Calculated properties

At the transition-state theory on rev-vdW-DF2//r2SCAN+rVV10 level, the reaction RuCpEt(CO)2 → Ru(C5H5)Et(CO)* + CO* (RuCpEt(CO)2 = dicarbonyl(cyclopentadienyl)(ethyl)ruthenium) at a full inhibitor layer of acetylacetone (enol) (bound by Hacac → C5H7O2* + ½ H2; 2.5 per nm²) on Ru(0001) (clean surface) (1.57 nm² supercell, gas pressure 10 Pa) (remark: not checked against measurements; from a constrained structure, not a true saddle; the inhibitors move aside, over an unknown barrier; with estimated vibrations) shows a lg(k/s⁻¹) for the reaction starting from the adsorbed state, 250 °C of -4.2.